DFT results

formula & theory & remark & reaction energy with each species adsorbed separately [eV] \\
\hline
the reaction cyclo[C(CH2CH3)(O)CHCHCHCHCH]* + O* → cyclo[C(CH2CH3)(O)CHCCHCHCH]* + OH* on Ru(0001) & optB88-vdW//rev-vdW-DF2 & not checked against measurements & 1.08 \\
reaction Mo((CH3)3CN)2(N(CH3)2)2* → Mo((CH3)3CN)(N(CH3)2)2* + (CH3)3CN* on Mo(321) & r2SCAN+rVV10//rev-vdW-DF2 & this method puts whole depositions too far uphill & -2.23 \\